Task: estimate the transition-state theory on PBEsol result for one Ni adatom at the A step of Hf(0001), the step with a square microfacet (remark: the same calculation in r2SCAN+rVV10 missed its lab check on barriers).
Answer: Γ$_{edge}$ per path for hops along the step foot at 25 °C 44 s⁻¹, Γ$_{edge}$ per path for hops along the step foot at 100 °C 6900 s⁻¹, Γ$_{edge}$ per path for hops along the step foot at 250 °C 2.2e+06 s⁻¹ and Γ$_{edge}$ per path for hops along the step foot at 400 °C 5.5e+07 s⁻¹